Simulation summary

We ran r²SCAN+rVV10 on La2ScAlO6 [C2/m, monoclinic] (on the lattice of La2LuAlO6) and found that its hole mass (harmonic mean over directions) is 1.439 m_e.
We ran LDA on AlNbO4 [P-4m2, tetragonal] (remark: doubtful) and found that its hole mass (harmonic mean over directions) is 1.032 m_e.